compound, space group, theory, result
MgBeH4, I41/amd, r2SCAN shifted to the HSE06 gap, refractive index at long wavelengths 1.86; electronic permittivity 3.46; refractive index at 589 nm 1.90; birefringence at long wavelengths 0.062; birefringence at 589 nm 0.067; Abbe number 29
Sr2NbMoO6, C2/m, r2SCAN+U shifted to the HSE06 gap, refractive index at long wavelengths 2.40; electronic permittivity 5.75; refractive index at 589 nm 2.82; birefringence at long wavelengths 0.058; birefringence at 589 nm 0.147; onset of direct absorption at 1 per μm 2.41 eV